Calculated properties

amorphous In-Zn oxide (In:Zn = 1:3), Zn atom (bonded to 4 O; 3.07 Å from the defect) at an O vacancy holding one H (charge -1; as H on metal; the missing O was bonded to 3 In and 1 Zn; nearest metals In at 1.7 Å, Zn at 2.0 Å, Zn at 2.2 Å, Zn at 2.7 Å and Zn at 3.0 Å) by r²SCAN (remark: not checked against measurements; a learned potential made the glass; it may ionize in a larger cell; metals trap two of the electrons, and in HSE06 such forms are almost never as stable as charge +1; without the cell's charged background, about 0.2 eV higher per unit of positive charge; with the core hole its sign may differ) => Zn 1s XPS binding energy shift (initial-state approximation) referenced to the mean of all Zn sites in the defect-free film -0.06 eV, initial-state contribution to the Zn 1s binding energy shift, referenced to the same atom with no defect present -0.20 eV
amorphous InGaZnO4 (a-InGaZnO4), Zn atom (neighbours O at 1.93, 1.93, 1.96 and 2.12 Å; nearest metal Zn at 2.94 Å; 3.39 Å from the defect) at an O vacancy (charge +2; the missing O was bonded to 2 In and 1 Zn; nearest metals Zn at 2.0 Å, In at 2.1 Å, In at 2.3 Å, Zn at 2.7 Å and Zn at 3.1 Å) by r²SCAN (remark: not checked against measurements; a learned potential made the glass; without the cell's charged background, about 0.2 eV higher per unit of positive charge; with the core hole its sign may differ) => Zn 1s XPS binding energy shift (initial-state approximation) referenced to the mean of all Zn sites in the defect-free film -0.02 eV, initial-state contribution to the Zn 1s binding energy shift, referenced to the same atom with no defect present -0.82 eV
amorphous indium zinc oxide with an atomic In:Zn ratio of 1:2, Zn atom (bonded to 4 O; 2.77 Å from the defect) at interstitial H (charge +1; as a hydroxyl; nearest metals Zn at 2.4 Å, Zn at 2.6 Å, Zn at 2.6 Å, In at 2.7 Å and Zn at 2.8 Å) by r²SCAN (remark: not checked against measurements; a learned potential made the glass; without the cell's charged background, about 0.2 eV higher per unit of positive charge; with the core hole its sign may differ) => Zn 1s XPS binding energy shift (initial-state approximation) referenced to the mean of all Zn sites in the defect-free film 0.15 eV, initial-state contribution to the Zn 1s binding energy shift, referenced to the same atom with no defect present 0.01 eV
amorphous In-Ga-Zn oxide (In:Ga:Zn = 1:1:4), Zn atom (bonded to 4 O; 2.87 Å from the defect) at interstitial H (charge -1; as H on metal; nearest metals Zn at 1.6 Å, Zn at 1.7 Å, Zn at 2.9 Å, Ga at 3.2 Å and In at 3.5 Å) by r²SCAN (remark: not checked against measurements; a learned potential made the glass; usually not the lowest form at this charge; includes a lasting rearrangement of the glass; without the cell's charged background, about 0.2 eV higher per unit of positive charge; with the core hole its sign may differ) => Zn 1s XPS binding energy shift (initial-state approximation) referenced to the mean of all Zn sites in the defect-free film 0.59 eV, initial-state contribution to the Zn 1s binding energy shift, referenced to the same atom with no defect present -0.08 eV
amorphous In-Ga-Zn-O (In:Ga:Zn = 2:1:2), Zn atom (bonded to 4 O; 3.77 Å from the defect) at an O vacancy (charge 0; the missing O was bonded to 3 In and 1 Ga; nearest metals Ga at 1.6 Å, In at 1.9 Å, In at 2.4 Å, In at 2.4 Å and Ga at 3.5 Å) by r²SCAN (remark: not checked against measurements; a learned potential made the glass; with the core hole its sign may differ) => Zn 1s XPS binding energy shift (initial-state approximation) referenced to the mean of all Zn sites in the defect-free film -0.05 eV, initial-state contribution to the Zn 1s binding energy shift, referenced to the same atom with no defect present -0.01 eV
amorphous gallium zinc oxide with an atomic Ga:Zn ratio of 1:2, Zn atom (bonded to 4 O; 2.77 Å from the defect) at interstitial H (charge -1; as H on metal; nearest metals Zn at 1.7 Å, Zn at 1.7 Å, Zn at 2.8 Å, Ga at 2.8 Å and Zn at 3.1 Å) by r²SCAN (remark: not checked against measurements; a learned potential made the glass; usually not the lowest form at this charge; without the cell's charged background, about 0.2 eV higher per unit of positive charge; with the core hole its sign may differ) => Zn 1s XPS binding energy shift (initial-state approximation) referenced to the mean of all Zn sites in the defect-free film -0.24 eV, initial-state contribution to the Zn 1s binding energy shift, referenced to the same atom with no defect present -0.20 eV
amorphous In-Ga-Zn-O (In:Ga:Zn = 1:1:2), Zn atom (bonded to 4 O; 3.52 Å from the defect) at an O vacancy holding one H (charge +1; as H on metal; the missing O was bonded to 2 Ga and 1 Zn; nearest metals Ga at 1.8 Å, Ga at 2.1 Å, Ga at 3.2 Å, Zn at 3.4 Å and Zn at 3.4 Å) by r²SCAN (remark: not checked against measurements; a learned potential made the glass; includes a lasting rearrangement of the glass; without the cell's charged background, about 0.2 eV higher per unit of positive charge; with the core hole its sign may differ) => Zn 1s XPS binding energy shift (initial-state approximation) referenced to the mean of all Zn sites in the defect-free film -0.55 eV, initial-state contribution to the Zn 1s binding energy shift, referenced to the same atom with no defect present -0.03 eV
amorphous Ga-Zn oxide (Ga:Zn = 1:5), Zn atom (bonded to 5 O; 3.81 Å from the defect) at interstitial H (charge -1; as H on metal; nearest metals Ga at 1.6 Å, Zn at 2.0 Å, Zn at 2.8 Å, Zn at 2.9 Å and Zn at 3.1 Å) by r²SCAN (remark: not checked against measurements; a learned potential made the glass; usually not the lowest form at this charge; includes a lasting rearrangement of the glass; without the cell's charged background, about 0.2 eV higher per unit of positive charge; with the core hole its sign may differ) => Zn 1s XPS binding energy shift (initial-state approximation) referenced to the mean of all Zn sites in the defect-free film -0.20 eV, initial-state contribution to the Zn 1s binding energy shift, referenced to the same atom with no defect present 0.06 eV
amorphous In-Ga-Zn-O (In:Ga:Zn = 4:2:3), Zn atom (bonded to 4 O; 2.45 Å from the defect) at interstitial H (charge -1; as H on metal; nearest metals Zn at 1.7 Å, In at 2.0 Å, Zn at 2.4 Å, Ga at 3.2 Å and In at 3.2 Å) by r²SCAN (remark: not checked against measurements; a learned potential made the glass; usually not the lowest form at this charge; without the cell's charged background, about 0.2 eV higher per unit of positive charge; with the core hole its sign may differ) => Zn 1s XPS binding energy shift (initial-state approximation) referenced to the mean of all Zn sites in the defect-free film -0.70 eV, initial-state contribution to the Zn 1s binding energy shift, referenced to the same atom with no defect present 0.03 eV
amorphous In-Ga-Zn-O (In:Ga:Zn = 2:1:1), Zn atom (bonded to 4 O; 3.60 Å from the defect) at an O vacancy (charge +2; the missing O was bonded to 1 In and 2 Ga; nearest metals In at 2.0 Å, Ga at 2.6 Å, Ga at 2.7 Å, Zn at 3.1 Å and Zn at 3.3 Å) by r²SCAN (remark: not checked against measurements; a learned potential made the glass; without the cell's charged background, about 0.2 eV higher per unit of positive charge; with the core hole its sign may differ) => Zn 1s XPS binding energy shift (initial-state approximation) referenced to the mean of all Zn sites in the defect-free film 0.11 eV, initial-state contribution to the Zn 1s binding energy shift, referenced to the same atom with no defect present 0.11 eV
amorphous indium zinc oxide with an atomic In:Zn ratio of 2:1, Zn atom (neighbours O at 1.91, 1.91 and 1.93 Å; H at 1.66 Å; nearest metal In at 2.87 Å; 1.66 Å from the defect) at interstitial H (charge -1; as H on metal; nearest metals Zn at 1.7 Å, In at 2.0 Å, Zn at 2.7 Å, In at 2.8 Å and In at 3.2 Å) by r²SCAN (remark: not checked against measurements; a learned potential made the glass; usually not the lowest form at this charge; without the cell's charged background, about 0.2 eV higher per unit of positive charge; with the core hole its sign may differ) => Zn 1s XPS binding energy shift (initial-state approximation) referenced to the mean of all Zn sites in the defect-free film 0.15 eV, initial-state contribution to the Zn 1s binding energy shift, referenced to the same atom with no defect present 0.28 eV
amorphous In-Ga-Zn-O (In:Ga:Zn = 1:3:2), Zn atom (bonded to 4 O; 2.52 Å from the defect) at interstitial H (charge +1; as a hydroxyl; nearest metals Zn at 2.4 Å, Zn at 2.5 Å, Ga at 2.6 Å, Zn at 2.7 Å and In at 2.7 Å) by r²SCAN (remark: not checked against measurements; a learned potential made the glass; without the cell's charged background, about 0.2 eV higher per unit of positive charge; with the core hole its sign may differ) => Zn 1s XPS binding energy shift (initial-state approximation) referenced to the mean of all Zn sites in the defect-free film 0.05 eV, initial-state contribution to the Zn 1s binding energy shift, referenced to the same atom with no defect present 0.32 eV
amorphous In-Ga-Zn-O (In:Ga:Zn = 3:1:1), Zn atom (bonded to 4 O; 3.73 Å from the defect) at an O vacancy holding one H (charge -1; as H on metal; the missing O was bonded to 2 In and 1 Zn; nearest metals Ga at 1.1 Å, Zn at 1.8 Å, Zn at 2.0 Å, In at 3.3 Å and Zn at 3.4 Å) by r²SCAN (remark: not checked against measurements; a learned potential made the glass; it may ionize in a larger cell; metals trap two of the electrons, and in HSE06 such forms are almost never as stable as charge +1; without the cell's charged background, about 0.2 eV higher per unit of positive charge; with the core hole its sign may differ) => Zn 1s XPS binding energy shift (initial-state approximation) referenced to the mean of all Zn sites in the defect-free film -0.26 eV, initial-state contribution to the Zn 1s binding energy shift, referenced to the same atom with no defect present -0.24 eV
amorphous In-Ga-Zn oxide (In:Ga:Zn = 5:1:6), Zn atom (bonded to 4 O; 2.37 Å from the defect) at an O vacancy holding one H (charge +1; as H on metal; the missing O was bonded to 1 In and 3 Zn; nearest metals Zn at 1.8 Å, In at 2.1 Å, Zn at 2.4 Å, Zn at 2.4 Å and In at 3.6 Å) by r²SCAN (remark: not checked against measurements; a learned potential made the glass; without the cell's charged background, about 0.2 eV higher per unit of positive charge; with the core hole its sign may differ) => Zn 1s XPS binding energy shift (initial-state approximation) referenced to the mean of all Zn sites in the defect-free film 0.50 eV, initial-state contribution to the Zn 1s binding energy shift, referenced to the same atom with no defect present 0.50 eV
amorphous gallium zinc oxide with an atomic Ga:Zn ratio of 5:1, Zn atom (bonded to 5 O; 3.56 Å from the defect) at an O vacancy (charge 0; the missing O was bonded to 2 Ga and 2 Zn; nearest metals Ga at 1.5 Å, Ga at 1.7 Å, Zn at 2.5 Å, Zn at 2.6 Å and Ga at 3.3 Å) by r²SCAN (remark: not checked against measurements; a learned potential made the glass; with the core hole its sign may differ) => Zn 1s XPS binding energy shift (initial-state approximation) referenced to the mean of all Zn sites in the defect-free film 0.00 eV, initial-state contribution to the Zn 1s binding energy shift, referenced to the same atom with no defect present -0.10 eV
amorphous In-Zn oxide (In:Zn = 1:5), Zn atom (with a share of the trapped electrons; neighbours O at 2.00, 2.00 and 2.04 Å; nearest metal Zn at 2.56 Å; 1.87 Å from the defect) at an O vacancy (charge 0; the missing O was bonded to 4 Zn; nearest metals Zn at 1.7 Å, Zn at 1.9 Å, Zn at 2.1 Å, Zn at 2.8 Å and Zn at 2.9 Å) by r²SCAN (remark: not checked against measurements; a learned potential made the glass; it may ionize in a larger cell; with the core hole its sign may differ) => Zn 1s XPS binding energy shift (initial-state approximation) referenced to the mean of all Zn sites in the defect-free film 0.58 eV, initial-state contribution to the Zn 1s binding energy shift, referenced to the same atom with no defect present 0.60 eV